Computed values

## the aqueous cleavage of the Ta-O bond of TaO(OH)2-OTaO(OH)2 (a cluster model of Ta2O5) by HO2⁻ (keeping its O-O bond), 3 further explicit waters, etchant at 1 mol/L, a path on which the metal first binds the new group
r2SCAN-D4/SMD//B3LYP-D4 results
remark: this method missed its lab check; includes the metal's uptake of water; the metal may hold too few waters; forms with a further bridge, which can be much lower, were left out
free energy of the pre-reaction complex with respect to the isolated reactants at 25 °C: -122.8 kJ mol⁻¹
G_rel of the 1st TS (forming Ta–O bond, 25 °C, zero at separated reactants): -116.1 kJ mol⁻¹
Gibbs energy change at 25 °C from the separated reactants to the first intermediate (bond uncleaved, metal bearing a new group other than water): -129.3 kJ mol⁻¹
G_rel of the 2nd TS (H transfer, 25 °C, reference: reactants at infinite separation): -127.5 kJ mol⁻¹
Gibbs free energy of the second intermediate (bond intact, new non-water ligand on the metal) relative to the separated reactants at 25 °C: -162.2 kJ mol⁻¹
Gibbs energy ΔG at 25 °C of the third intermediate referenced to the separated reactants (uncleaved bond, new ligand other than water at the metal centre): -178.8 kJ mol⁻¹

## aqueous-phase hydrolysis of the Al-O linkage by water in the AlCl2(H2O)-OAl(OH)2(H2O) cluster representing Al2O3, microsolvated by 3 additional waters, hydrolysis in pure water
r2SCAN-D4/SMD//B3LYP-D4 results
remark: this method missed its lab check; includes the metal's uptake of water; the metal may hold too few waters; forms with a further bridge, which can be much lower, were left out
free energy of the pre-reaction complex with respect to the isolated reactants at 25 °C: -45.8 kJ mol⁻¹
relative Gibbs free energy of the Al–O cleavage TS at 25 °C (separated reactants = 0): 1.1 kJ mol⁻¹
G(product complex) − G(separated reactants) at 25 °C: -31.3 kJ mol⁻¹

## the aqueous cleavage of the Hf-O bond of Hf(OH)3-OHf(OH)3 (a cluster model of HfO2) by F⁻, 3 further explicit waters, etchant at 1 mol/L, a path on which the metal first binds the new group
ωB97M-V/SMD//B3LYP-D4 results
remark: this method missed its lab check; includes the metal's uptake of water; the metal may hold too few waters; forms with a further bridge, which can be much lower, were left out
free energy of the pre-reaction complex with respect to the isolated reactants at 25 °C: -67.6 kJ mol⁻¹
G_rel of the 1st TS (forming Hf–F bond, 25 °C, zero at separated reactants): -59.9 kJ mol⁻¹
Gibbs free energy change from the separated reactants to the bond-intact intermediate bearing a new non-water ligand on the metal center at 25 °C: -135.9 kJ mol⁻¹
G(TS2) − G(separated reactants) for the Hf–O bond-breaking step at 25 °C: -77.0 kJ mol⁻¹
G(product complex) − G(separated reactants) at 25 °C: -82.8 kJ mol⁻¹

## SiF3-OSi(OH)3 + H2O Si-O bond-cleavage step in water with CH3COOH help, on a cluster model of SiO2, extra explicit waters: 3, etchant: 1 M, mechanism: associative
r2SCAN-D4/SMD//B3LYP-D4 results
remark: this method missed its lab check
free energy of the pre-reaction complex with respect to the isolated reactants at 25 °C: 4.2 kJ mol⁻¹
G_rel of the 1st TS (forming Si–O bond, 25 °C, zero at separated reactants): 11.5 kJ mol⁻¹
free energy of intermediate 1 (adduct) at 25 °C with respect to the separated reactants: -1.9 kJ mol⁻¹
G(TS2) − ΣG(isolated reactants) for the Si–O bond-forming step at 25 °C: 21.9 kJ mol⁻¹
Gibbs free energy change from the separated reactants to the second intermediate, an adduct, at 25 °C: 1.2 kJ mol⁻¹
relative free energy ΔG of the adduct INT3 at 25 °C with the separated reactants as reference: 16.6 kJ mol⁻¹